DFT results

Q: What does r2SCAN+rVV10 give for BeAg2SiS4 (I-4)?
A: The density is 4.19 g/cm³, the energy above competing phases is -4 meV/atom and the cohesive energy is 4.08 eV/atom.

Q: What does the Bethe-Salpeter equation (on r2SCAN's bands, from HSE06's gap) give for orthorhombic SnHf$_{4}$Sr$_{23}$O$_{32}$ (Cmmm, No. 65) (gap: HSE06)?
A: The photon energy of the first bright exciton (counted from HSE06's gap) is 2.74 eV.

Task: estimate the DFT (r2SCAN) result for tetragonal Al$_{2}$Co$_{5}$Tc (I4/mmm, No. 139).
Answer: shear modulus 100 GPa and Young's modulus 256 GPa

Q: What does r2SCAN+rVV10 give for the (103) surface of LiSn2Se3 (Immm)?
A: The surface energy is 0.4 J/m².

Q: What does r2SCAN+rVV10 give for rhombohedral Cd$_{4}$HgTe$_{5}$ (R3m, No. 160)?
A: The volume is 35 Å³ per atom.

Task: estimate the the study of doping limits (r2SCAN+rVV10, against HSE06's band edges) result for tetragonal In$_{2}$TeSe$_{4}$ (I4/m, No. 87).
Answer: p-type doping limit above the valence-band top 0.54 eV and higher doping limit 0.54 eV

Task: estimate the DFT (r2SCAN) result for the (0 1 0) surface plane of monoclinic La$_{3}$B$_{2}$N$_{5}$ (P2$_{1}$/c, No. 14).
Answer: ionization potential 3.3 eV

Task: estimate the DFT (r2SCAN) result for the (1 0 5) surface plane of tetragonal Mn$_{2}$BaGe$_{2}$ (I4/mmm, No. 139).
Answer: surface energy 0.9 J/m²

Task: estimate the r2SCAN+rVV10 result for orthorhombic Be$_{2}$ZnS$_{3}$ (Cmc2$_{1}$, No. 36).
Answer: bulk modulus 92 GPa

Task: estimate the DFT (r2SCAN) result for rhombohedral SrSiF$_{6}$ (R$\bar{3}$, No. 148).
Answer: formation energy -3.8 eV per atom

Q: What does DFT (r2SCAN) give for the (0 1 0) surface plane of orthorhombic Ti$_{3}$CO$_{2}$ (Fddd, No. 70) (remark: on (010), next to C and Ti)?
A: The barrier to splitting adsorbed N2 in r2SCAN is 1.79 eV, the barrier to splitting gaseous N2 in r2SCAN is 1.06 eV, the energy of N2's fragments side by side in r2SCAN is -0.98 eV and the transition-state energy for splitting N2 in r2SCAN is 1.062 eV.

Task: estimate the DFT (r2SCAN) result for BeCdGe2P4 (I-42m).
Answer: bulk modulus 82 GPa

Task: estimate the DFT (r2SCAN) result for orthorhombic Zr$_{4}$SiC$_{2}$ (Cmcm, No. 63).
Answer: density 6.11 g/cm³, energy above competing phases 58 meV/atom, cohesive energy 6.99 eV/atom and states at Fermi level 0.44 per eV per atom

Task: estimate the r2SCAN+rVV10, against HSE06's band edges result for the point defect Sb$_\text{Te}$ in trigonal Zn$_{5}$Te$_{4}$Se (P3m1, No. 156) (remark: with a trapped carrier that spread in a larger cell).
Answer: defect's acceptor level, above the valence-band top 0.74 eV and defect's deepest level, from the nearer band edge 0.74 eV

Q: What does r2SCAN+rVV10 give for monoclinic ZnCu$_{2}$SiTeSe$_{3}$ (Cm, No. 8)?
A: The formation energy is -0.4 eV per atom.

Q: What does vdW-DF-cx give for trigonal Sn$_{2}$Bi$_{2}$Se$_{5}$ (P$\bar{3}$m1, No. 164)?
A: The formation energy is -0.4 eV per atom.